DFT results

formula, symmetry, system, functional, "near-Fermi-level density of states (DOS, window half-width ≈ 0.2 eV) [states/eV per atom]"
AgAuCu2Sn4, P3m1, lattice parameters set to CoAuCu2Sn4 values, WC, 0.344